tetragonal CdK2O4Sn (I-4, tetragonal) / r²SCAN+D3(BJ)-ATM / harmonic average of the effective mass of holes over crystal directions 1.638 m_e
orthorhombic La4O4STe (Cmmm, orthorhombic) / PBEsol / harmonic average of the effective mass of holes over crystal directions 0.647 m_e / Voigt–Reuss–Hill shear modulus 30.08 GPa / VRH Young's modulus 79.68 GPa / largest normal-mode wavenumber at the simulation cell's Brillouin-zone center 535.6 1/cm / formation energy referenced to the I4/mmm phases of La2O2Te and La2O2S 20.14 meV per atom / ν (Hill average) 0.324
monoclinic zinc tin trioxide (C2/m, monoclinic) / MVS (remark: doubtful) / harmonic average of the effective mass of holes over crystal directions 2.519 m_e
cubic AlCaHfIr (F-43m, cubic) / r2SCAN / harmonic average of the effective mass of holes over crystal directions 0.641 m_e
MnZn3Se4 (P-43m) / HSE06 / harmonic average of the effective mass of holes over crystal directions 0.432 m_e / largest local spin magnetic moment μ_spin 4.394 μ_B
monoclinic ordered Rb2Se0.5S2.5 (Cm, monoclinic) / PBEsol / harmonic average of the effective mass of holes over crystal directions 2.130 m_e / Voigt–Reuss–Hill shear modulus 9.58 GPa / VRH Young's modulus 24.02 GPa / ν (Hill average) 0.253 / longitudinal wave velocity of the polycrystalline aggregate 2.975 km s⁻¹
monoclinic CdHgMgTe4Zn (Pm, monoclinic) / PBEsol / harmonic average of the effective mass of holes over crystal directions 0.156 m_e / Voigt–Reuss–Hill shear modulus 15.08 GPa / VRH Young's modulus 40.37 GPa / largest normal-mode wavenumber at the simulation cell's Brillouin-zone center 248.2 1/cm / formation energy referenced to the Pmm2 phases of MgCd2ZnTe4 and MgHg2ZnTe4 0.418 meV per atom / ν (Hill average) 0.339
monoclinic As2BaMg2P2Sr3 (Cm, monoclinic) / r2SCAN / harmonic average of the effective mass of holes over crystal directions 0.521 m_e / largest normal-mode wavenumber at the simulation cell's Brillouin-zone center 308.8 1/cm / formation energy referenced to the Cm phases of BaSr3Mg2As4 and BaSr3Mg2P4 -3.869 meV per atom